Q: What does HISS give for a (100) thin film of dicobalt germanide (about 7 Å thick) (remark: doubtful: the run may have ended in a false, metastable or unconverged electronic or spin state)?
A: The work function is 4.59 eV.

Task: estimate the HSE06 hybrid DFT result for monoclinic HfZrTiNi₄P₄ [Pm, monoclinic].
Answer: calculated band gap 0.00 eV

Task: estimate the r2SCAN meta-GGA result for neutral calcium on the gold site in tetragonal ordered Sr₀.₂₅Ca₀.₇₅Au [P4/mmm, tetragonal] (32-atom cell, from the pure elements).
Answer: formation energy 2.10 eV

Q: What does DFT (PBEsol) give for osmium substituting for iron in tetragonal FeCo₄Ga₃ [P4/mmm, tetragonal] (1 in 4) (remark: doubtful)?
A: The substitution energy is 1.30 eV.

Q: What does optB86b-vdW give for orthorhombic Pt₅Sn (100) [Cmmm, orthorhombic] (10.0 Å film)?
A: The density of states within about 0.2 eV of the Fermi level is 0.769 states/eV per atom.

Task: estimate the r2SCAN+D3(BJ) result for a neutral Se interstitial in Ta2W2S3Se5 [Pm] (24-atom cell) (remark: doubtful: the cells may differ in a second way, such as a distortion that only some of them made, so their differences needn't come from the stated change).
Answer: largest shift of a host atom 2.148 Å

Task: estimate the HSE06 hybrid DFT result for cadmium substituting for aluminum in cubic Pt₃Al [Pm3̄m, cubic] (1 in 8).
Answer: substitution energy 2.37 eV

Task: estimate the PET-OMat-S (machine-learned potential) result for tetragonal HfVAu₄ [P4/mmm, tetragonal].
Answer: shear modulus (Hill average) 47.59 GPa, Young's modulus (Hill average) 128.1 GPa, elastic constant C11 161.1 GPa, elastic constant C12 138.5 GPa, elastic constant C13 102.9 GPa and elastic constant C33 239.3 GPa